HSE06 predicts that AgCsKSb (#40) has a Cs–neighbour distance averaged over the 15 closest atoms of 4.095 angstrom.